crystal; space group; functional; result
InLa4Mg3; R-3m; r²SCAN; energy of formation -0.3 eV/atom
GaO2Sn; R-3m; r²SCAN; "colour CIELAB (L*) 86; colour CIELAB (a*) -2; colour CIELAB (b*) 5; colour CIELAB (C*) 5"
BaCuTe3Y; Cmcm; GW (G₀W₀@r2SCAN); "quasiparticle weight at valence top 0.75; quasiparticle weight at conduction bottom 0.78"
Li3O10V5; P-1; r2SCAN+U; energy of formation -2.5 eV/atom